Formula  System  Theory  Remark  Result
gas-phase reaction MoO2Cl2(PMe3) → MoO2Cl2 + PMe3  -  PBE0-D3(BJ)  this method missed its lab check  bond dissociation enthalpy at 298 K 106.7 kJ/mol; entropy of reaction, ΔS_rxn (T = 298 K, P = 1 bar) 164 J/(mol K)
gas-phase reaction Bi(SiMe3)3 → Bi(SiMe3)2 + SiMe3  -  ωB97M-V//PBE0-D3(BJ)  not checked against measurements  bond dissociation enthalpy at 298 K 241.2 kJ/mol; reaction Gibbs energy, ΔrG, at T = 298 K and p = 1 bar 181 kJ/mol; reaction Gibbs energy, ΔrG, at T = 500 K and p = 1 bar 138 kJ/mol; reaction Gibbs energy, ΔrG, at T = 700 K and p = 1 bar 96 kJ/mol
gas-phase reaction Ru(iPr-amd)2(CO)2 → Ru(iPr-amd)(CO)2 + iPr-amd  iPr-amd: N,N'-diisopropylacetamidinato  PBE0-D3(BJ)  not checked against measurements  bond dissociation enthalpy at 298 K 302.6 kJ/mol; entropy of reaction, ΔS_rxn (T = 298 K, P = 1 bar) 260 J/(mol K)
gas-phase reaction CHF3 → CHF2 + F  -  r²SCAN-D4//PBE0-D3(BJ)  -  bond dissociation enthalpy at 298 K 513.7 kJ/mol
the gas-phase reaction GaEt3(OH2) → GaEt3 + H2O  -  r²SCAN-D4//PBE0-D3(BJ)  this method missed its lab check  bond dissociation enthalpy at 298 K 40.6 kJ/mol
gas-phase reaction Li(NH2) → Li + NH2  -  r²SCAN-D4//PBE0-D3(BJ)  not checked against measurements  bond dissociation enthalpy at 298 K 281.9 kJ/mol
gas-phase reaction ZnF2 → ZnF + F  -  ωB97M-V//PBE0-D3(BJ)  -  bond dissociation enthalpy at 298 K 498.6 kJ/mol; reaction Gibbs energy, ΔrG, at T = 298 K and p = 1 bar 457 kJ/mol; reaction Gibbs energy, ΔrG, at T = 500 K and p = 1 bar 429 kJ/mol; reaction Gibbs energy, ΔrG, at T = 700 K and p = 1 bar 400 kJ/mol
gas-phase reaction ReMe(CO)5 → Re(CO)5 + Me  -  PBE0-D3(BJ)  -  bond dissociation enthalpy at 298 K 220.9 kJ/mol; entropy of reaction, ΔS_rxn (T = 298 K, P = 1 bar) 155 J/(mol K)
gas-phase reaction CoBr2 → CoBr + Br  -  ωB97M-V//PBE0-D3(BJ)  unsure, as CCSD(T) disagrees  bond dissociation enthalpy at 298 K 337.9 kJ/mol; reaction Gibbs energy, ΔrG, at T = 298 K and p = 1 bar 301 kJ/mol; reaction Gibbs energy, ΔrG, at T = 500 K and p = 1 bar 275 kJ/mol; reaction Gibbs energy, ΔrG, at T = 700 K and p = 1 bar 248 kJ/mol
gas-phase reaction CoCp(C4H6) → Co(C4H6) + Cp  C4H6: butadiene  r²SCAN-D4//PBE0-D3(BJ)  not checked against measurements; a ground state's spin is unsure  bond dissociation enthalpy at 298 K 415.2 kJ/mol
gas-phase reaction RhCp(CO)(NCMe) → RhCp(CO) + MeCN  NCMe: acetonitrile  PBE0-D3(BJ)  not checked against measurements; a ground state's spin is unsure  bond dissociation enthalpy at 298 K 136.7 kJ/mol; entropy of reaction, ΔS_rxn (T = 298 K, P = 1 bar) 143 J/(mol K)
gas-phase reaction Hf(SiH3)(NMe2)3 → Hf(SiH3)(NMe2)2 + NMe2  -  PBE0-D3(BJ)  not checked against measurements  bond dissociation enthalpy at 298 K 404.6 kJ/mol; entropy of reaction, ΔS_rxn (T = 298 K, P = 1 bar) 214 J/(mol K)